Computed values

Calculations on tetragonal MgSiP2 (P-4m2, #115) with r²SCAN yield a formation energy of -0.43 eV/atom.
With r2SCAN+rVV10, we obtain for trigonal GdI2 (P-3m1, #164) a formation energy of -1.43 eV/atom.
Calculations on cubic TiCo2Be (Fm-3m, #225) with r²SCAN yield a formation energy of -0.35 eV/atom.
With r2SCAN+rVV10, we obtain for orthorhombic RbCu2TaSe4 (Ama2, #40) a formation energy of -0.86 eV/atom.
Calculations on cubic GdNb15C16 (Im-3m, #229) with r²SCAN yield a formation energy of -0.60 eV/atom.
Calculations on orthorhombic Zr2O3Te (Pcca, #54) with r2SCAN+rVV10 yield a formation energy of -3.08 eV/atom.
With r2SCANh, we obtain for tetragonal Mg2GeO4 (P4_122, #91) a formation energy of -2.56 eV/atom.
With r²SCAN, we obtain for monoclinic RbTh2(AsO4)3 (C2/c, #15) a formation energy of -2.45 eV/atom.